Calculated properties

compound	symmetry	system	method	remark	result	lab value
ordered In0.2Ga0.6Al0.2Sb	R3m	-	DFT (PBE)	-	lowest optical phonon at the zone centre (negative if imaginary) 29.53 cm⁻¹	-
HfW2VSi4	Pm	-	PET-OMat-S (machine-learned potential)	-	lowest optical phonon at the zone centre (negative if imaginary) 76.52 cm⁻¹	-
wurtzite MgS	P63mc	-	PET-OMAD-S (machine-learned potential)	-	lowest optical phonon at the zone centre (negative if imaginary) 79.57 cm⁻¹	-
ordered Ga0.5Al0.5P	P-4m2	+1.5% equibiaxial strain in (001)	MACE-MPA-0 (machine-learned potential)	-	lowest optical phonon at the zone centre (negative if imaginary) 88.45 cm⁻¹	-
TiVSi4	F222	-	PET-MAD-S 1.6 (machine-learned potential)	-	lowest optical phonon at the zone centre (negative if imaginary) 196.5 cm⁻¹	-
CuAu-ordered CuInS2	P-4m2	-	r2SCAN meta-GGA	-	lowest optical phonon at the zone centre (negative if imaginary) 66.39 cm⁻¹	-
NaCl-type indium monotelluride	-	+1% equibiaxial strain in (001)	DFT (PBE)	-	lowest optical phonon at the zone centre (negative if imaginary) 65.87 cm⁻¹	-
SbAlPAs	Pmm2	-	PET-OMat-S (machine-learned potential)	-	lowest optical phonon at the zone centre (negative if imaginary) 90.70 cm⁻¹	-
In3GaTe4	I-42m	-	MACE-MPA-0 (machine-learned potential)	-	lowest optical phonon at the zone centre (negative if imaginary) -25.50 cm⁻¹	-
Ca2CuO2Br2	-	two-dimensional crystal, biaxial in-plane strain ε = +2.4%	r2SCAN meta-GGA	-	lowest optical phonon at the zone centre (negative if imaginary) 53.08 cm⁻¹	-
AuIn4	Ccce	-	DFT (PBEsol)	-	lowest optical phonon at the zone centre (negative if imaginary) 29.62 cm⁻¹	-
Ga5AlPAs5	P3m1	-	SevenNet-0 (machine-learned potential)	-	lowest optical phonon at the zone centre (negative if imaginary) 36.19 cm⁻¹	-
Ga2AsBr	R3m	-0.5% equibiaxial strain in (0001)	DFT-LDA	-	lowest optical phonon at the zone centre (negative if imaginary) 36.25 cm⁻¹	-
octalithium stannate	R-3	-	DFT (PBEsol)	-	lowest optical phonon at the zone centre (negative if imaginary) 194.1 cm⁻¹; mean electronic relative permittivity 3.305; long-wavelength refractive index (mean over directions) 1.818; birefringence (extraordinary less ordinary index) 0.024	-
Li2BiF5	I4/m	-	SevenNet-l3i5+D3(BJ) (machine-learned potential)	-	lowest optical phonon at the zone centre (negative if imaginary) -64.02 cm⁻¹	-
zinc-blende aluminum arsenide	-	-2% [111] uniaxial strain	DFT (PBE)	-	lowest optical phonon at the zone centre (negative if imaginary) 348.6 cm⁻¹; mean electronic relative permittivity 9.481	unstrained AlAs (zincblende, F-43m): electronic permittivity = 8.16
SnPbSi6	R3m	at the lattice parameters of SnGeSi6	GFN1-xTB (tight binding)	-	lowest optical phonon at the zone centre (negative if imaginary) -33.07 cm⁻¹	-
SrAl2Ag	P4/mmm	-	DFT (PBEsol)	-	lowest optical phonon at the zone centre (negative if imaginary) 84.73 cm⁻¹	-
Gd2AuAs4	P-4m2	-	SevenNet-0 (machine-learned potential)	-	lowest optical phonon at the zone centre (negative if imaginary) -59.17 cm⁻¹	-
ordered GaSe0.25S0.75	Pm	-	r2SCAN meta-GGA	-	lowest optical phonon at the zone centre (negative if imaginary) 63.12 cm⁻¹	-
sodium orthovanadate	I-42m	+0.8% equibiaxial strain in (001)	DFT (PBE)	-	lowest optical phonon at the zone centre (negative if imaginary) 138.0 cm⁻¹; mean electronic relative permittivity 2.641; long-wavelength refractive index (mean over directions) 1.625; birefringence (extraordinary less ordinary index) -0.005	-
SrHF	F-43m	+0.75% biaxial strain in the (001) plane	DFT (PBEsol)	-	lowest optical phonon at the zone centre (negative if imaginary) 216.8 cm⁻¹; mean electronic relative permittivity 2.820	-
Sc2PtLi	Fm-3m	-	PET-OMAD-S (machine-learned potential)	-	lowest optical phonon at the zone centre (negative if imaginary) 150.5 cm⁻¹	-
TaMoN2	R-3m	-	PET-OMat-S (machine-learned potential)	doubtful: it relaxed to a cell whose proportions differ from the given one's by over 8%	lowest optical phonon at the zone centre (negative if imaginary) -212.2 cm⁻¹	-